Simulation summary

Calculations on Cl4CsH2Rb (I422) with PBEsol+D3(BJ) yield an average electron effective mass of 0.42 m_0.

With MS2, we obtain for Ca2Ni3 intermetallic (P-3m1) (remark: doubtful: it includes the strain energy of another functional's geometry) an E_f of -0.02 eV per atom.